First-principles data

Q: What does DFT-r2SCAN give for Y2RuIr(011) (space group Pmma)?
A: The E_vac − EF is 2.72 eV.